Computed values

Task: estimate the r2SCAN+rVV10 result for Bi2 Rb4 Zn1 (space group R-3m).
Answer: electron occupation of the 6p subshell per bismuth atom 4.6 and centroid of the occupied Bi 6p PDOS (E_VBM = 0) -0.70 eV

Q: What does DFT (r2SCAN) give for C1 Ga1 Mn2 (space group R3m)?
A: The absorption cross section per unit volume of a small sphere in water from 400 to 700 nm is 12 μm²/μm³ and the absorption cross section per unit volume of a small sphere in water from 700 to 1350 nm is 4.2 μm²/μm³.